First-principles data

Calculations on Al1 B3 N4 [P3m1, #156] with DFT (LDA) (remark: doubtful: it includes the strain energy of another functional's geometry) yield a formation enthalpy of -1.56 eV atom⁻¹.
Calculations on Al1 In1 O3 [Cm, #8] with PBE+D3(BJ) (remark: doubtful: it includes the strain energy of another functional's geometry) yield a formation enthalpy of -2.17 eV atom⁻¹.
Calculations on Ga1 Mn6 N2 Zn1 [Fm-3m, #225] with MACE-MPA-0 (machine-learned potential) yield a formation enthalpy of -0.34 eV atom⁻¹.
With MACE-MPA-0+D3(BJ) (machine-learned potential), we obtain for Ge1 Mg4 O8 Zr1 [I-4, #82] a formation enthalpy of -2.75 eV atom⁻¹.
Calculations on CaSn3Te4 [Pm-3m] with DFT (LDA) yield a formation enthalpy of -0.65 eV atom⁻¹.
Calculations on Ag1 Fe3 Ni2 Pt6 [C2/m, #12] with DFT-PBE yield a formation enthalpy of -0.13 eV atom⁻¹.
With PET-MAD-S 1.6+D3(BJ) (machine-learned potential), we obtain for a freestanding sheet of S1 Sb2 Se1 Te1 [R3m, #160] (thickness 1 layer) a formation enthalpy of -0.18 eV atom⁻¹.
Calculations on S1 Se1 W1 [Cm, #8] with MS2 (remark: doubtful: it includes the strain energy of another functional's geometry) yield a formation enthalpy of -0.69 eV atom⁻¹.
With PET-MAD-S 1.6+D3(BJ) (machine-learned potential), we obtain for Br6 Mg1 Pb2 [P-31m, #162] a formation enthalpy of -1.40 eV atom⁻¹.
With DFT (LDA), we obtain for MgZn2HgSe4 [Pmm2] a formation enthalpy of -0.65 eV atom⁻¹.
With MACE-MPA-0 (machine-learned potential), we obtain for Cu5 Ni1 [P4/mmm, #123] a formation enthalpy of 0.00 eV atom⁻¹.
With PET-OMat-S+D3(BJ) (machine-learned potential), we obtain for a sheet of BiSbTe3 [P2/m] (1 layer) a formation enthalpy of -0.10 eV atom⁻¹.
With DFT-PBE, we obtain for Si1 Ti1 Y1 [P4/nmm, #129] a formation enthalpy of -0.68 eV atom⁻¹.
Calculations on GeSi2N4 [Pm] with PET-OMAD-S (machine-learned potential) yield a formation enthalpy of -0.89 eV atom⁻¹.
With DFT-PBE, we obtain for O12 Si3 Ti2 Zr1 [P1, #1] a formation enthalpy of -2.88 eV atom⁻¹.
Calculations on Al1 Ga1 In2 O6 [R3, #146] with PBEsol+D3(BJ) yield a formation enthalpy of -2.07 eV atom⁻¹.
With PBE+D3(BJ), we obtain for a freestanding sheet of S4 Se2 Sn3 [P-1, #2] (thickness 1 layer) a formation enthalpy of -0.41 eV atom⁻¹.
With DFT-PBE, we obtain for Ge1 N4 O2 Si3 [P1, #1] a formation enthalpy of -1.33 eV atom⁻¹.
Calculations on Al1 As3 Ga1 In1 [Imm2, #44] with rSCAN (remark: doubtful: it includes the strain energy of another functional's geometry) yield a formation enthalpy of -0.48 eV atom⁻¹.
Calculations on a freestanding sheet of 3R-MoSSe (thickness 1 layer) with PET-MAD-S 1.6+D3(BJ) (machine-learned potential) yield a formation enthalpy of -0.82 eV atom⁻¹.
Calculations on Ag1 Br8 In2 Rb1 [P-1, #2] with PBE+D3(BJ) (remark: doubtful: it includes the strain energy of another functional's geometry) yield a formation enthalpy of -1.08 eV atom⁻¹.
Calculations on a freestanding sheet of Janus PtSSe (thickness 1 layer) with DFT (LDA) yield a formation enthalpy of -0.38 eV atom⁻¹.
Calculations on SrCH2O3Cl [C2/m, #12] with MACE-MPA-0 (machine-learned potential) yield a formation enthalpy of -1.86 eV atom⁻¹.
Calculations on ordered Pd2Ge0.5Si0.5 [P-6, #174] with DFT-r2SCAN yield a formation enthalpy of -0.62 eV atom⁻¹.